Within r2SCAN, Bi6TaO12 [R-3] is found to have a spectral extent of optical hyperbolicity of 0.15 eV.
Within r2SCAN+U, Ag2NiCoF7 [Imma] is found to have a F 2p electron count per atom (filled states) of 5.7 and a barycentre of the filled part of the F 2p band referenced to the valence band edge E_v of -4.25 eV.
Hf3Co2Ir [Cmmm] was studied in r2SCAN, where its Ir quadrupolar coupling constant C_Q (absolute value) equals 336 MHz and its highest Ir NQR frequency equals 169 MHz.
Within r2SCAN+U+rVV10, KMnH2Cl8 [P-1] is found to have a formation energy relative to the convex hull of 97 meV atom⁻¹ and a mass per unit volume of 2.16 g/cm3.
MnTi5S10 [P-3m1] was studied in r2SCAN + SOC, where its m_L(Mn) with spins along the c direction equals 0.012 μB and its Mn orbital moment for magnetization along the a axis equals 0.013 μB.
Within r2SCAN with HSE06 band edges, interstitial Al in Al4SiO8 [C2/m] (in the growth that favours it most) is found to have a defect formation enthalpy with the Fermi energy at midgap of 2.72 eV.
Ca2NpIr3 [R-3m] was studied in r2SCAN, where its Ir quadrupolar coupling constant C_Q (absolute value) equals 1030 MHz and its highest Ir NQR frequency equals 515 MHz.
monoclinic NiP2 was studied in HSE06 + SOC, where its undoped electrical conductivity over relaxation time at 600 K equals 0.00022 ×10¹⁸ per Ω m s and its undoped electrical conductivity over relaxation time at 900 K equals 0.015 ×10¹⁸ per Ω m s.